First-principles data

Al2 Bi1 Sr6 (space group Immm) was studied in r2SCAN meta-GGA, where its average Bader volume of Sr equals 28.3 Å^3, its average Bader volume of Al equals 51.9 Å^3 and its average Bader volume of Bi equals 72.6 Å^3.
Within r2SCAN meta-GGA, In1 Ir5 Sc6 (space group Immm) is found to have a D(EF) of 0.20 per eV per atom.
Within r2SCAN+rVV10, ordered Cs0.5Na0.5AgCl2 (space group I222) is found to have an electron effective mass mn* (density of states) of 0.64 m_0, a conduction band effective density of states Nc at 300 K of 1.3e+19 cm⁻³, an energy separation to the next conduction band of 1.65 eV, a hole effective mass of 0.91 m_0, a m*_DOS,h of 0.93 m_0 and an effective valence band density of states (300 K) of 2.2e+19 cm⁻³.
Al4 Au1 Zn1 (space group P4/mmm) was studied in r2SCAN meta-GGA, where its minimum zinc–aluminum bond distance d_min equals 2.57 Å and its minimum gold–aluminum bond distance d_min equals 2.59 Å.
Within r2SCAN+U, Al2 Am1 Ce1 O6 (space group Imm2) is found to have a heat of formation of -3.54 eV per atom.
Within r2SCAN meta-GGA, Au1 Ru1 V1 (space group P4/nmm) is found to have a D(EF) of 0.49 per eV per atom.
Ag1 Cu2 Zn1 (space group Cmcm) was studied in r2SCAN meta-GGA, where its Cu 3d projected DOS at the Fermi level (states/eV per Cu atom) equals 0.076, its Ag 4d projected DOS at the Fermi level (states/eV per Ag atom) equals 0.043 and its Zn 3d projected DOS at the Fermi level (states/eV per Zn atom) equals 0.005.
Within r2SCAN+U, K3 O6 Sr2 W1 (space group P-1) is found to have a cell volume per atom of 16.3 Å³ per atom.
Br6 In1 Pb1 Rb1 (space group P-31c) was studied in r2SCAN+rVV10, where its Rb 4p orbital occupancy per atom equals 6.0, its occupied Rb 4p band centre relative to the VBM equals -9.25 eV, its Pb 6s orbital occupancy per atom equals 2.0, its occupied Pb 6s band centre relative to the VBM equals -6.08 eV, its Pb 6p orbital occupancy per atom equals 1.3 and its In 5s orbital occupancy per atom equals 0.9.
Cd2 S3 Zn1 (space group Imm2) was studied in r2SCAN meta-GGA, where its a-axis hole mass mh,a equals 0.50 m_0, its m*h,∥c equals 0.90 m_0 and its b-axis hole effective mass equals 1.6 m_0.
Within r2SCAN meta-GGA, Nb4 Pt3 Ru1 (space group Pmmm) is found to have an avg. Bader charge (Nb) of 1.11 e, an avg. Bader charge (Ru) of -0.68 e and an avg. Bader charge (Pt) of -1.26 e.
Within r2SCAN+rVV10 shifted to the HSE06 gap, Na4Sc3CrTe8 (space group R-3m) is found to have an ordinary index no at 589 nm (E ⊥ c) of 3.57 and a refractive index nc at 589 nm of 3.02.
Within r2SCAN shifted to the HSE06 gap, Sr2CaWO6 (space group P21/c) is found to have a refractive index extrapolated to infinite wavelength of 2.00, a high-frequency relative permittivity of 4.01, an optical constant n at 589 nm of 2.05, a long-wavelength birefringence of 0.011, a 589 nm birefringence of 0.013 and an Abbe coefficient of 28.
Ca4 O1 P1 Sb1 (space group I4mm) was studied in r2SCAN meta-GGA, where its Pugh's ductility index (B/G) equals 1.39, its P-wave velocity VP equals 5.77 km s⁻¹, its transverse sound velocity equals 3.50 km s⁻¹, its Debye sound velocity vD equals 3.86 km s⁻¹, its Debye temperature θD equals 400 K and its theoretical minimum κL equals 0.86 W/m·K.
Within r2SCAN+U, Mn1 O8 Sb1 Sn2 (space group Cmmm) is found to have a cell volume per atom of 11.5 Å³ per atom.
Ag12 Ga6 Sn1 (space group R-3) was studied in r2SCAN meta-GGA, where its Ag 4d orbital occupancy per atom equals 9.8, its barycentre of the filled part of the Ag 4d band referenced to the Fermi energy equals -5.25 eV, its Ga 4s orbital occupancy per atom equals 1.4, its barycentre of the filled part of the Ga 4s band referenced to the Fermi energy equals -6.13 eV, its Ga 4p orbital occupancy per atom equals 2.4 and its barycentre of the filled part of the Ga 4p band referenced to the Fermi energy equals -3.72 eV.
Bi1 Ca2 O6 Sb1 (space group R3) was studied in r2SCAN meta-GGA, where its Sb quadrupolar coupling constant CQ (absolute value) equals 34.2 MHz and its highest-frequency Sb NQR line equals 10.3 MHz.
Within r2SCAN meta-GGA, Sn2 Ta3 Ti3 (space group R32) is found to have a Ti 3d projected DOS at the Fermi level (states/eV per Ti atom) of 1.56, a Ta 5d projected DOS at the Fermi level (states/eV per Ta atom) of 1.27, a Sn 5s projected DOS at the Fermi level (states/eV per Sn atom) of 0.021 and a Sn 5p projected DOS at the Fermi level (states/eV per Sn atom) of 0.23.
Ni1 Pt3 (space group Pnma) was studied in r2SCAN meta-GGA, where its unsigned on-site spin magnetic moment (Ni, w/ SOC) equals 1.10 Bohr magnetons and its total spin moment (SOC included) equals 1.78 μB per formula unit.
Within r2SCAN meta-GGA, V5MnRu4 (space group P4/mmm) is found to have a volume-normalized absorption cross section of a small nanosphere in water (400–700 nm) of 7.9 μm²/μm³ and a volume-normalized absorption cross section of a small nanosphere in water (700–1350 nm) of 4.3 μm²/μm³.
Within r2SCAN + spin-orbit coupling, Cs4Rb2BiSb (space group P-6m2) is found to have a spin splitting of the valence band of 14 meV, a linear-in-k valence-band spin-splitting parameter of 0.17 eV Å and a CB spin splitting of 0.00 meV.
Within r2SCAN meta-GGA, Pd4 Sc3 Sn4 (space group Immm) is found to have a calculated bandgap of 0.00 eV.
Ir3 Ni1 P4 Y2 (space group P-4m2) was studied in r2SCAN meta-GGA, where its D(EF) equals 0.42 per eV per atom.
Within r2SCAN meta-GGA, O1 Zn1 Zr6 (space group P-1) is found to have a Zr 4d projected DOS at the Fermi level (states/eV per Zr atom) of 0.69, a Zn 3d projected DOS at the Fermi level (states/eV per Zn atom) of 0.014 and an O 2p projected DOS at the Fermi level (states/eV per O atom) of 0.035.
Within r2SCAN+rVV10, K3 Sc1 Se6 U2 (space group C2/m) is found to have a formation energy relative to the convex hull of 11 meV/atom, an E_coh of 4.64 eV per atom, a mass density of 5.34 g/cc and a ΔEf with SOC of -1.688 eV per atom.
Within r2SCAN+rVV10, Ba4 Br1 Pt2 (space group R-3m) is found to have a minimum barium–platinum bond distance d_min of 3.11 Å and a minimum barium–bromine bond distance d_min of 3.48 Å.
Within r2SCAN+rVV10, the 99Ru Mössbauer effect in Gd7 I12 Ru1 (space group R-3) is found to have a δIS (Ru, rel. to Ru metal) of 0.59 mm/s, an e²qQ for Ru of -0.99 mm/s, a Ru-site Vzz of -12.8 ×10²¹ V/m² and a η of the EFG at Ru of 0.01.
Co1 Cr1 O6 W1 (space group P42nm) was studied in r2SCAN+U shifted to the HSE06 gap, where its calculated offset of the absorption onset above the band gap equals 0.33 eV, its threshold energy for direct absorption of 10 per micrometer equals 3.29 eV, its direct optical absorption coefficient α at λ = 589 nm equals 0.00 per μm and its ideal PCE at 0.5 μm absorber thickness (direct transitions only) equals 9.8 %.
Within r2SCAN+U, V5O12 (space group C2) is found to have an elastic modulus c46 of 3.3 GPa.
Within r2SCAN meta-GGA, Dy2Mn3Cu9P7 (space group P-6) is found to have an elastic modulus c11 of 203 GPa, an elastic modulus c12 of 80.4 GPa, an elastic modulus c13 of 73.1 GPa, an elastic modulus c33 of 217 GPa and an elastic modulus c44 of 51.1 GPa.
Ga1 Gd1 (space group Cmcm) was studied in r2SCAN meta-GGA, where its plasma frequency ωp equals 3.39 eV, its √⟨v_F²⟩ equals 4.08 ×10⁵ m/s, its λ × ρ0 equals 18.4 ×10⁻¹⁶ Ω m², its minimum plasma frequency equals 2.73 eV, its largest principal plasma frequency equals 3.93 eV and its product of resistivity and electron mean free path along the most favourable axis equals 14.5 ×10⁻¹⁶ Ω m².
C6H6N4O (space group P21/c) was studied in r2SCAN+rVV10, where its calculated bandgap equals 2.16 eV.